[r2SCAN+rVV10] AlS [P6_3/mmc]: compression modulus = 35 GPa
[r2SCAN+rVV10] Ca5Sb3 [P6_3/mcm]: compression modulus = 41 GPa
[r2SCAN] α-Al2O3 [R-3c]: compression modulus = 256 GPa; vs measured: bulk modulus 253 GPa (corundum, isothermal, ruby, powder XRD)
[r2SCAN] CuInOS [C2/m]: compression modulus = 93 GPa
[r2SCAN] Zr2Cu2Ga3 [Cmcm]: compression modulus = 130 GPa
[r2SCAN] Ti2CuN [P63/mmc]: compression modulus = 169 GPa
[r2SCAN] Nb5B6 [Cmmm]: compression modulus = 280 GPa
[r2SCAN] BaSnF6 [R-3]: compression modulus = 43 GPa
[r2SCAN] Cs2Ba2(CO3)3 [I213]: compression modulus = 41 GPa
[r2SCAN+rVV10] La2ReO5 [I4/m]: compression modulus = 149 GPa
[r2SCAN+U] perovskite CdVO3: compression modulus = 200 GPa
[r2SCAN+rVV10] Zr2In3 [P4/m]: compression modulus = 97 GPa
[r2SCAN] NaZnP [P4/nmm]: compression modulus = 49 GPa
[r2SCAN] Dy3GaO6 [Cmc2_1]: compression modulus = 157 GPa
[r2SCAN+rVV10] In31WTe16S32 [Cm]: compression modulus = 20 GPa
[r2SCAN] RbPbAsO4 [P2_1/m]: compression modulus = 17 GPa